Al₄Sr₁₀Si₆O (Immm, orthorhombic), (0 0 1) surface
functional: RPBE
adsorption energy of C by RPBE: 2.62 eV

Lu20Pa3HfZrAl15C32 (Cm), (001) surface
functional: RPBE
adsorption energy of C by RPBE: 2.52 eV

Pt₃TbH (R3m, rhombohedral), (112̄0) surface
functional: RPBE
adsorption energy of C by RPBE: 2.12 eV

AcPdIn (Pnma), (210) surface
functional: RPBE
adsorption energy of C by RPBE: 3.38 eV
adsorption energy of CH3 by RPBE: 0.72 eV
adsorption energy of C less that of CH3 by RPBE: 2.66 eV

IrPt4Cu9Ga2 (I4/mmm), (111) surface
functional: RPBE
adsorption energy of C by RPBE: 1.93 eV

IrIn31Sb32 (Cm)
functional: RPBE
remark: +2.96 eV on another face
adsorption energy of C by RPBE: 2.61 eV

GaFe₉Ge₂ (P6₃/mmc, hexagonal), (101̄0) surface
functional: RPBE
adsorption energy of C by RPBE: 1.85 eV
adsorption energy of O by RPBE: -0.10 eV
adsorption energy of C less that of O by RPBE: 1.94 eV

Ga₂Zn₃IrNi₆ (P1, triclinic), (0 0 1) surface
functional: RPBE
adsorption energy of C by RPBE: 2.66 eV

GaRu₂As (P2₁, monoclinic)
functional: RPBE
remark: +1.59 eV and +2.05 eV on other faces
adsorption energy of C by RPBE: 2.64 eV

Zn₃Pd₃IrLi (R3̄m, rhombohedral), (101̄1) surface
functional: RPBE
adsorption energy of C by RPBE: 2.38 eV

FeCoNi2 (P4/mmm), (111) surface, slab: large
functional: RPBE
adsorption energy of C by RPBE: 2.11 eV
adsorption energy of O by RPBE: -0.09 eV
adsorption energy of C less that of O by RPBE: 2.20 eV

Cu₄ThLi (F4̄3m, cubic), slab: large
functional: RPBE
adsorption energy of C by RPBE: 1.75 eV

Sr₃₂O₃₁ (P2/m, monoclinic), (0 0 1) surface
functional: RPBE
adsorption energy of C by RPBE: 4.87 eV

Zn₂HgSe₃ (Cc, monoclinic), (0 1 0) surface
functional: RPBE
remark: relaxed again to a volume 10% larger than its try's
adsorption energy of C by RPBE: 5.18 eV

AlWGe (P3₂12, trigonal), slab: large
functional: RPBE
adsorption energy of C by RPBE: 1.66 eV

dimanganese arsenide (P4/nmm, tetragonal), (0 0 1) surface, slab: large
functional: RPBE
remark: relaxed again to a volume 8% smaller than its try's
adsorption energy of C by RPBE: 3.55 eV
adsorption energy of O by RPBE: 1.05 eV
adsorption energy of C less that of O by RPBE: 2.50 eV